| formula | space group | case | functional | remark | engineering shear strain γ at the ideal shear strength [%] |
|---|---|---|---|---|---|
| GeTe (germanium telluride) | R3m, No. 160 | polar rhombohedral structure, shear on the (11-20) plane along [-1101], other stress components relaxed | RPBE | not checked against measurements; the structure may change to another form before the highest stress | 10.5 |
| BN | P63/mmc | layered hexagonal structure, in shear on (10-10) along [-12-10], other stresses relaxed | rev-vdW-DF2 | not checked against measurements; in r2SCAN+rVV10 an instability sets in before the peak | 38.5 |
| TiAl3 (titanium trialuminide) | I4/mmm, No. 139 | D0₂₂, ideal shear in the (001)[010] system, relaxed (other stresses zero) | RPBE | not checked against measurements | 22.8 |
| Ag3Sn | Pmmn, No. 59 | D0ₐ-type (b < c < a), shear on the (010) plane in the [001] direction, all other stresses relaxed to zero | r2SCAN meta-GGA | not checked against measurements | 10.5 |
| Sn (tin) | I41/amd, No. 141 | β-tin type, [001] shear on (010), remaining stresses relaxed to zero | r2SCAN meta-GGA | not checked against measurements; so low a stress is rough, and there may be a later peak; the functionals may not fail in the same way | 7.0 |
| BAs (boron arsenide) | F-43m, No. 216 | sheared along [001] on (110), cell otherwise free to relax | DFT (PBEsol) | not checked against measurements | 24.5 |
| Co (cobalt) | P63/mmc, No. 194 | sheared along [2-1-10] on (0001), cell otherwise free to relax | RPBE | not checked against measurements; in PBEsol an instability sets in before the peak | 14 |
| Ru (ruthenium) | P63/mmc, No. 194 | sheared along [2-1-10] on (0001), cell otherwise free to relax | DFT (PBEsol) | not checked against measurements; in r2SCAN an instability sets in before the peak | 15.9 |
| P (phosphorus) | Cmce, No. 64 | black-P-type (axes a < c < b), [101] shear on the (010) plane, remaining stresses zero | r2SCAN+rVV10 | not checked against measurements | 14 |